First-principles data

compound, system, theory, remark, initial-state O 1s core-level binding energy shift relative to the O average in the defect-free film [eV], initial-state O 1s core-level shift (CLS) from the same atom's binding energy in the pristine structure [eV]
a-InGaZnO4, "O atom (bonded to 1 In, 2 Ga and 1 Zn; 2.64 Å from the defect) at an O vacancy holding two H (charge 0; as two H on metals; the missing O was bonded to 1 In, 1 Ga and 1 Zn; nearest metals Ga at 1.9 Å, Zn at 2.3 Å, In at 2.5 Å, Ga at 2.8 Å and Ga at 3.1 Å)", DFT-r2SCAN, not checked against measurements; a learned potential made the glass; includes a lasting rearrangement of the glass; with the core hole its sign may differ, 0.39, 0.17
a-In2O3, "O atom (bonded to 3 In; to 4 In without the defect; 3.07 Å from the defect) at an O vacancy holding one H (charge -1; as H on metal; the missing O was bonded to 3 In; nearest metals In at 2.1 Å, In at 2.4 Å, In at 2.5 Å, In at 3.2 Å and In at 3.6 Å)", DFT-r2SCAN, "not checked against measurements; a learned potential made the glass; it may ionize in a larger cell; metals trap two of the electrons, and in HSE06 such forms are almost never as stable as charge +1; includes a lasting rearrangement of the glass; without the cell's charged background, about 0.2 eV higher per unit of positive charge; with the core hole its sign may differ", -0.50, -0.58
amorphous In-Ga-Zn oxide (In:Ga:Zn = 1:2:1), "O atom (bonded to 2 In and 1 Ga; to 1 In, 1 Ga and 1 Zn without the defect; 2.78 Å from the defect) at interstitial H (charge +1; as a hydroxyl; nearest metals Ga at 2.5 Å, Ga at 2.5 Å, In at 2.6 Å, Ga at 2.9 Å and Ga at 3.3 Å)", DFT-r2SCAN, "not checked against measurements; a learned potential made the glass; without the cell's charged background, about 0.2 eV higher per unit of positive charge; with the core hole its sign may differ", -0.68, -0.04
a-InGaZnO (In:Ga:Zn = 2:1:1), "O atom (neighbours Ga at 1.85 Å (which has 4 O), In at 2.10 Å (5 O), In at 2.17 Å (5 O); 2.63 Å from the defect) at an O vacancy holding one H (charge +1; as H on metal; the missing O was bonded to 2 In and 2 Zn; nearest metals Zn at 1.8 Å, Zn at 2.0 Å, In at 2.3 Å, In at 2.6 Å and Ga at 3.4 Å)", DFT-r2SCAN, "not checked against measurements; a learned potential made the glass; without the cell's charged background, about 0.2 eV higher per unit of positive charge; with the core hole its sign may differ", 0.55, 0.55
amorphous In-Ga-Zn oxide (In:Ga:Zn = 3:1:2), "O atom (bonded to 2 In and 2 Zn; 3.24 Å from the defect) at an O vacancy (charge +2; the missing O was bonded to 3 In and 1 Ga; nearest metals Ga at 2.2 Å, In at 2.3 Å, In at 2.4 Å, In at 2.5 Å and Zn at 3.2 Å)", DFT-r2SCAN, "not checked against measurements; a learned potential made the glass; without the cell's charged background, about 0.2 eV higher per unit of positive charge; with the core hole its sign may differ", 0.50, 0.11